{"formula": "intermetallic Mg4IrPdIn2", "sg": "P-6m2, #187", "case": "with the lattice vectors of Mg4IrNiIn2", "xc": "HSE12s", "density of states within about 0.2 eV of the Fermi energy [states/eV per atom]": 0.426}
{"formula": "Co8N (cobalt nitride)", "sg": "Fm-3m, #225", "xc": "optB86b-vdW", "density of states within about 0.2 eV of the Fermi energy [states/eV per atom]": 1.179, "spin polarization P close to the Fermi level [%]": -53.34, "largest atomic spin magnetic moment [μ_B]": 1.872}
{"formula": "intermetallic Ni2AgZn", "sg": "P4/mmm, #123", "xc": "DFT-r2SCAN", "density of states within about 0.2 eV of the Fermi energy [states/eV per atom]": 0.396, "⟨v_F⟩ [10⁵ m/s]": 5.002}
{"formula": "CuNiH3", "sg": "Pm-3m", "xc": "DFT-PBEsol", "density of states within about 0.2 eV of the Fermi energy [states/eV per atom]": 0.148}
{"formula": "W5NbRh2", "sg": "P-4m2", "xc": "HSE12+SOC", "density of states within about 0.2 eV of the Fermi energy [states/eV per atom]": 0.666}
{"formula": "intermetallic TaNbMo3", "sg": "I4mm, #107", "xc": "DFT-HSE06", "density of states within about 0.2 eV of the Fermi energy [states/eV per atom]": 0.436}
{"formula": "delta′-NbN", "case": "-1.5% [1-100] uniaxial strain", "xc": "DFT-PBEsol", "density of states within about 0.2 eV of the Fermi energy [states/eV per atom]": 0.199, "⟨v_F⟩ [10⁵ m/s]": 4.681, "total energy per atom referenced to zero strain [meV atom⁻¹]": 3.880, "uniaxial tensile stress (negative in compression) [GPa]": -8.013}
{"formula": "WNb3C4", "sg": "P-6m2", "xc": "DFT-HSE06", "density of states within about 0.2 eV of the Fermi energy [states/eV per atom]": 0.559}